crystal	space group	functional	remark	result
C17H12O5	P21	r²SCAN+SOC	-	valence-band spin splitting Δ_v 0.00 meV; conduction band spin-splitting energy 0.00 meV
CaIn	Cmmm	r2SCAN	-	Ca 3d projected DOS at the Fermi level (states/eV per Ca atom) 0.28; In 5s projected DOS at the Fermi level (states/eV per In atom) 0.048; In 5p projected DOS at the Fermi level (states/eV per In atom) 0.43
SnAu2Ba5	I4/mcm	r2SCAN	metallic, and in good metals electrons carry most of the heat	K/μ 2.96; longitudinal sound velocity v_L 2.35 km/s; shear wave velocity 1.14 km/s; average sound velocity 1.28 km/s; Debye characteristic temperature 112 K; minimum phonon thermal conductivity 0.22 W/(m·K)
YbPtSn	P-62m	HSE06	-	calculated energy gap 0.0 eV
C2H6OS	P21/c	r²SCAN+rVV10	-	energy separation between the two highest valence bands 0.00 eV
SnScCsI6	P312	r²SCAN+rVV10	-	number of electrons in occupied 5p states per I atom 5.4; centre of gravity of the occupied I 5p states with respect to the top of the valence band -1.83 eV
SbP2O7	P21/c	r2SCAN	-	ΔE_f -2.0 eV per atom
CuIrLa2	Amm2	r2SCAN	-	real part of the relative permittivity at 633 nm 0.29; Im(ε) at 633 nm 22
V4TiCoO12	C2	r²SCAN+U	-	E_VBM − E_VBM(opposite spin) 1.13 eV; opposite-spin conduction band edge above the CBM 0.36 eV
C13H10INO4	P-1	r²SCAN+rVV10	-	d_NN(C–H) 1.08 Å; d_NN(C–O) 1.20 Å; d_NN(C–N) 1.29 Å; minimum C–C interatomic distance 1.35 Å; d_NN(C–I) 2.09 Å
AgHg2I	R3m	r²SCAN+rVV10	-	ΔE_f 0.0 eV per atom
ThMnKSe4	P21/m	r²SCAN+rVV10	-	ΔE_f -1.4 eV per atom